Calculated properties

With r²SCAN on r²SCAN+rVV10 geometries, we obtain for a surface Mo atom (bonded to O and 10 Mo, and to N of the adsorbate; 1.2 Å below the adsorbate-free surface's top heavy atom; one of 2 alike) beside intact adsorbed N2O on O-covered Mo(110) (0.50 ML, threefold sites, 2×1) (coverage 0.89 per nm²) (remark: at best metastable, as a reacted form is lower) a Bader charge of Mo (ground state) of 0.62 e, a Bader charge of Mo (with the core hole, counting its charge) of 0.18 e and a range of the initial-state Mo 3d5/2 shifts over the like atoms (highest less lowest) of 0.06 eV.